Be2CdZn2Te5 in I-4m2
functional: PET-MAD-S 1.6 (machine-learned potential)
lowest optical phonon at the zone centre (negative if imaginary): 36.61 cm⁻¹